First-principles data

| Compound | Symmetry | Functional | Average QTAIM atomic volume of Cs [Å3] | Average QTAIM atomic volume of U [Å3] | Average QTAIM atomic volume of Se [Å3] |
|---|---|---|---|---|---|
| CsUSe₂ | R3̄m | r2SCAN+rVV10 | 37.6 | 23.0 | 37.0 |